First-principles data

Compound & Space group & System & Theory & Remark & Result \\
\hline
LaCe2Fe3Ge9 & Fmm2 & - & r²SCAN & - & volume 18.2 A^3/atom \\
La2 O6 Sn1 Sr1 & R3, No. 146 & R3 order with 62% unlike pairs & SevenNet-l3i5 (machine-learned potential) & doubtful: a label or description may not fit the structure that was computed & configurational energy relative to the ordered R3 structure containing 71% unlike pairs -5.802 meV atom⁻¹ \\
Cd1 Pb2 S2 Se2 Sn1 & Pm, No. 6 & - & HSE & doubtful: it includes the strain energy of another functional's geometry & enthalpy of formation -0.50 eV per atom \\
ScZr2NbC4 & P2/m & - & GGA-PBEsol & - & density of electronic states g(E) within roughly 0.4 eV on either side of the Fermi level 0.177 states/eV per atom \\
Ga1 In1 S1 Se1 & R3m, No. 160 & +1.6% biaxial strain in the (0001) plane, other dimensions held & CHGNet 0.3.0+D3(BJ) (machine-learned potential) & - & strain energy per atom 2.610 meV atom⁻¹; average in-plane normal stress (+ tensile, − compressive) 1.073 GPa \\
Cs2 I6 Rb1 Tl3 & C2/m, No. 12 & - & GGA-PBEsol & - & electron effective mass m* 0.41 mₑ \\
Cr2 In1 Lu1 O8 & P-3m1, No. 164 & - & GGA-PBEsol & - & density ρ 4.323 g cm⁻³; avg. NN distance rNN 1.782 Å; a-axis lattice constant 5.665 Å; c-axis lattice parameter 7.212 Å; ⟨d⟩ from the Lu site to its 6 NNs 2.179 Å \\
K2Pt4SeS5 & Cm & on the lattice of Rb2Pt4SeS5 & SCAN & - & theoretical energy gap 1.55 eV \\